First-principles data

We ran HSE06 on r2SCAN+rVV10 geometries on a free-standing (010) film of 6 cation layers cut from polar orthorhombic (Pca21) ZrO2 (polar axis c, at -3% biaxial strain, bare) (remark: this method missed its lab check; the k-mesh can miss a band edge) and found that its ionization energy (IE) from the bulk VBM to the higher of the two faces' vacuum levels is 8.75 eV and its E_vac − E_VBM(bulk) on the side with the lower vacuum level is 8.71 eV.

We ran HSE06 on r2SCAN+rVV10 geometries on a free-standing HfO2 slab (parent phase: monoclinic P21/c, orientation: (010), cation layers: 3) (zero adsorbate coverage) (remark: this method missed its lab check; it may have no barrier to the lower form; only metastable; the k-mesh can miss a band edge) and found that its ionisation potential from the bulk valence band maximum averaged over the two faces is 8.90 eV.

When a freestanding Hf0.5Zr0.5O2 membrane with (112) faces and 8 cation layers, derived from the tetragonal P42/nmc polymorph (hkl relative to a 3.6 Å × 3.6 Å × 5.2 Å cell, alternating Hf and Zr cation planes, each surface covered with 3 HCl per 37 Å² cell) is calculated with one-shot HSE06 on r2SCAN+rVV10 orbitals and geometries (remark: not checked against measurements; it may have no barrier to the lower form; sensitive to the arrangement of H; only metastable; the k-mesh can miss a band edge), the energy from the valence band maximum to the vacuum level (average of both surfaces) is 8.75 eV, the electron affinity χ (two-surface average) is 3.91 eV and the computed band-gap energy (counting any surface states) is 4.84 eV.